Simulation summary

* NaGaSe2 [I-42d]: B3LYP (remark: doubtful: it relaxed to a cell whose proportions differ from the given one's by over 8%) calculated Eg 2.96 eV
* Ti3Zr3Ge2As [P-62m], -1% biaxial strain parallel to (0001): r2SCAN meta-GGA calculated Eg 0.00 eV
* Pd-Rh-In compound Pd2RhIn3 [P-3m1]: r2SCAN meta-GGA cell volume per atom 17.1 A^3/atom
* magnesium lanthanum titanium oxide (MgLa2TiO6) [C2/m], +1.2% uniaxial strain parallel to [001]: GGA-PBEsol strain energy 1.413 meV per atom, uniaxial normal stress (compression negative) 3.163 GPa